HSE06@PBE run on GaTe, nanosheet finished: ionization potential = 5.68 eV
rSCAN run on (001)-oriented NaCl-type LiH surface, 4.0 Å film finished: ionization potential = 4.33 eV
HSE03 run on MgZnBr4, nanosheet finished: ionization potential = 7.82 eV
HSE06@PBE run on (11-20)-oriented trigonal GeSi5 surface [P3m1], 5.8 Å film, hydrogen-capped finished: ionization potential = 5.21 eV